Computed values

Task: estimate the r2SCAN+rVV10 result for Rb3Ac2UTe6 (C2/m).
Answer: average Bader volume per Rb atom 30.4 Å^3, average Bader volume per Ac atom 27.8 Å^3, average Bader volume per U atom 25.3 Å^3 and average Bader volume per Te atom 54.8 Å^3

Q: What does r2SCAN+U+rVV10 give for Tl2CaMnBr6 (R-3)?
A: The average Bader volume per Tl atom is 33.4 Å^3, the average Bader volume per Ca atom is 13.5 Å^3, the average Bader volume per Mn atom is 12.0 Å^3 and the average Bader volume per Br atom is 36.8 Å^3.

Q: What does r2SCAN+rVV10 give for RbCaHgCl5 (C2/c)?
A: The average Bader volume per Rb atom is 28.7 Å^3, the average Bader volume per Ca atom is 13.1 Å^3, the average Bader volume per Hg atom is 25.2 Å^3 and the average Bader volume per Cl atom is 35.0 Å^3.

Q: What does DFT (r2SCAN) give for MgCu5 (C2/m)?
A: The average Bader volume per Mg atom is 5.2 Å^3 and the average Bader volume per Cu atom is 13.9 Å^3.

Q: What does DFT (r2SCAN) give for Ca13Pd2 (P-1)?
A: The average Bader volume per Ca atom is 33.2 Å^3 and the average Bader volume per Pd atom is 67.4 Å^3.

Q: What does DFT (r2SCAN) give for Ca2ScHfAs4 (P2/m)?
A: The average Bader volume per Ca atom is 13.8 Å^3, the average Bader volume per Sc atom is 11.2 Å^3, the average Bader volume per Hf atom is 14.3 Å^3 and the average Bader volume per As atom is 32.8 Å^3.

Q: What does DFT (r2SCAN) give for Ce (Cmcm)?
A: The average Bader volume per Ce atom is 25.4 Å^3.

Task: estimate the DFT (r2SCAN) result for Sr2Pd12Si7 (P-6).
Answer: average Bader volume per Sr atom 16.6 Å^3, average Bader volume per Pd atom 17.6 Å^3 and average Bader volume per Si atom 13.2 Å^3

Q: What does DFT (r2SCAN) give for NiRh2Pt5 (Fmmm)?
A: The average Bader volume per Ni atom is 10.2 Å^3, the average Bader volume per Rh atom is 13.5 Å^3 and the average Bader volume per Pt atom is 15.8 Å^3.

Task: estimate the DFT (r2SCAN) result for PbDyCuSe3 (Pnma).
Answer: average Bader volume per Pb atom 24.8 Å^3, average Bader volume per Dy atom 16.1 Å^3, average Bader volume per Cu atom 14.2 Å^3 and average Bader volume per Se atom 30.2 Å^3

Q: What does DFT (r2SCAN) give for Sc3Ag2In4 (C2/m)?
A: The average Bader volume per Sc atom is 13.5 Å^3, the average Bader volume per Ag atom is 24.2 Å^3 and the average Bader volume per In atom is 26.0 Å^3.

Task: estimate the DFT (r2SCAN) result for CdThV2O8 (I-4m2).
Answer: average Bader volume per Cd atom 14.0 Å^3, average Bader volume per Th atom 16.9 Å^3, average Bader volume per V atom 7.5 Å^3 and average Bader volume per O atom 15.2 Å^3

Task: estimate the DFT (r2SCAN) result for CaZnAs2 (P4/nmm).
Answer: average Bader volume per Ca atom 14.0 Å^3, average Bader volume per Zn atom 13.8 Å^3 and average Bader volume per As atom 27.9 Å^3

Task: estimate the DFT (r2SCAN) result for Ba2NiPt4Ge3 (P-4m2).
Answer: average Bader volume per Ba atom 23.3 Å^3, average Bader volume per Ni atom 13.8 Å^3, average Bader volume per Pt atom 23.7 Å^3 and average Bader volume per Ge atom 16.5 Å^3

Q: What does DFT (r2SCAN) give for CaReN2 (P4/mmm)?
A: The average Bader volume per Ca atom is 10.8 Å^3, the average Bader volume per Re atom is 15.1 Å^3 and the average Bader volume per N atom is 11.8 Å^3.

Q: What does DFT (r2SCAN) give for InAl2CrSe6 (C2/c)?
A: The average Bader volume per In atom is 16.7 Å^3, the average Bader volume per Al atom is 6.3 Å^3, the average Bader volume per Cr atom is 11.3 Å^3 and the average Bader volume per Se atom is 32.6 Å^3.

Task: estimate the DFT (r2SCAN) result for MgHfNb2N4 (P2/m).
Answer: average Bader volume per Mg atom 4.5 Å^3, average Bader volume per Hf atom 10.3 Å^3, average Bader volume per Nb atom 11.2 Å^3 and average Bader volume per N atom 12.2 Å^3

Q: What does DFT (r2SCAN) give for BaCuSi2As3 (Pnma)?
A: The average Bader volume per Ba atom is 27.7 Å^3, the average Bader volume per Cu atom is 15.0 Å^3, the average Bader volume per Si atom is 13.8 Å^3 and the average Bader volume per As atom is 30.5 Å^3.

Task: estimate the DFT (r2SCAN) result for Ba2YZn6 (P6/mmm).
Answer: average Bader volume per Ba atom 27.2 Å^3, average Bader volume per Y atom 18.8 Å^3 and average Bader volume per Zn atom 25.1 Å^3

Task: estimate the DFT (r2SCAN) result for Sm3MnGaS7 (P6_3).
Answer: average Bader volume per Sm atom 17.7 Å^3, average Bader volume per Mn atom 10.8 Å^3, average Bader volume per Ga atom 11.6 Å^3 and average Bader volume per S atom 26.3 Å^3

Task: estimate the DFT (r2SCAN) result for LaScZrIr2 (I-4m2).
Answer: average Bader volume per La atom 23.1 Å^3, average Bader volume per Sc atom 11.3 Å^3, average Bader volume per Zr atom 15.8 Å^3 and average Bader volume per Ir atom 31.0 Å^3

Task: estimate the DFT (r2SCAN) result for Ni2GaSeS2 (P1).
Answer: average Bader volume per Ni atom 13.3 Å^3, average Bader volume per Ga atom 13.3 Å^3, average Bader volume per Se atom 26.7 Å^3 and average Bader volume per S atom 22.8 Å^3

Q: What does DFT (r2SCAN) give for NbCo5Ga4 (P4/mmm)?
A: The average Bader volume per Nb atom is 13.8 Å^3, the average Bader volume per Co atom is 12.4 Å^3 and the average Bader volume per Ga atom is 11.7 Å^3.

Task: estimate the r2SCAN+rVV10 result for Na3Sr3Sb2As (P-62m).
Answer: average Bader volume per Na atom 10.5 Å^3, average Bader volume per Sr atom 22.6 Å^3, average Bader volume per Sb atom 58.1 Å^3 and average Bader volume per As atom 54.6 Å^3

Task: estimate the DFT (r2SCAN) result for Cs2AgCaF6 (P4/mmm).
Answer: average Bader volume per Cs atom 31.8 Å^3, average Bader volume per Ag atom 14.5 Å^3, average Bader volume per Ca atom 11.5 Å^3 and average Bader volume per F atom 15.0 Å^3

Q: What does DFT (r2SCAN) give for ScHfRuAl (P4mm)?
A: The average Bader volume per Sc atom is 11.0 Å^3, the average Bader volume per Hf atom is 14.9 Å^3, the average Bader volume per Ru atom is 23.5 Å^3 and the average Bader volume per Al atom is 21.6 Å^3.

Task: estimate the DFT (r2SCAN) result for Ca3MgPd3 (Cmcm).
Answer: average Bader volume per Ca atom 15.2 Å^3, average Bader volume per Mg atom 9.9 Å^3 and average Bader volume per Pd atom 35.1 Å^3

Task: estimate the DFT (r2SCAN) result for CuAuBe4 (F-43m).
Answer: average Bader volume per Cu atom 12.2 Å^3, average Bader volume per Au atom 23.7 Å^3 and average Bader volume per Be atom 2.5 Å^3

Task: estimate the DFT (r2SCAN) result for Sc5Pt4In (P4/mmm).
Answer: average Bader volume per Sc atom 10.7 Å^3, average Bader volume per Pt atom 25.9 Å^3 and average Bader volume per In atom 30.3 Å^3

Task: estimate the DFT (r2SCAN) result for Y2ScZn2 (Immm).
Answer: average Bader volume per Y atom 20.2 Å^3, average Bader volume per Sc atom 18.6 Å^3 and average Bader volume per Zn atom 30.9 Å^3

Q: What does r2SCAN+rVV10 give for Ba6Bi3Sb (P21/c)?
A: The average Bader volume per Ba atom is 35.8 Å^3, the average Bader volume per Bi atom is 71.1 Å^3 and the average Bader volume per Sb atom is 63.1 Å^3.

Q: What does DFT (r2SCAN) give for ScZrSnC (P63mc)?
A: The average Bader volume per Sc atom is 11.0 Å^3, the average Bader volume per Zr atom is 14.1 Å^3, the average Bader volume per Sn atom is 30.9 Å^3 and the average Bader volume per C atom is 16.5 Å^3.